- La2ScGaO6 (C2/m, No. 12), keeping the La2ScAlO6 lattice: DFT-LDA computed minimum direct band gap 4.165 eV